DFT results

| Compound | System | Method | Remark | Core-level Co 2p3/2 binding-energy shift (relative to the substrate's own line) [eV] |
|---|---|---|---|---|
| pristine Co(0001) | surface Co atom (bonded to 9 Co, and to F and Mo of the adsorbate; level with the adsorbate-free surface's top heavy atom) beside reacted MoF6 (split into F5Mo (on Co) and F (on Co)), adsorbed at a surface density of 1.19 × 10¹⁴ per cm² | RPBE ΔSCF on r2SCAN+rVV10 geometries | its lab check passed, but had no case like this; other products may be lower; about the mean of a spin-split line | -0.11 |